DFT results

Task: estimate the PBEsol result for Si: the Si(001) surface with 1 C, 2 Cl and 1 Si added, structure 8ba7da.
Answer: net change in energy since the start -0.22 eV